CaCu5-type LaCu5 (P6/mmm) was studied in DFT (PBEsol) (remark: not checked against measurements), where its areal ballistic conductance for transport normal to the (0001) plane equals 0.909 ×10¹⁵ S/m², its areal ballistic conductance for transport normal to the (10-10) plane equals 0.583 ×10¹⁵ S/m², its areal ballistic conductance for transport normal to the (11-20) plane equals 0.592 ×10¹⁵ S/m², its areal ballistic conductance for transport normal to the (10-11) plane equals 0.831 ×10¹⁵ S/m² and its mean ballistic G/A, averaged over all planes equals 0.735 ×10¹⁵ S/m².